Computed values

According to LAK on r²SCAN geometries, an In atom (bonded to 6 O; 2.92 Å from the defect) at interstitial H (charge +1; as a hydroxyl; nearest metals Ga at 2.5 Å, Ga at 2.6 Å, In at 2.8 Å, Ga at 2.8 Å and In at 2.9 Å) in a-In-Ga-O (cation ratio In:Ga = 1:5) (remark: such values missed their lab check, which had only other elements; a learned potential made the glass) has a quadrupole coupling C_Q of ¹¹⁵In of -261 MHz.